Computed values

Formula, Symmetry, Theory, Computed band gap [eV]
W2Mo2Ir3Pt, "Cmm2, no. 35", PBEsol+DMFT, 0.0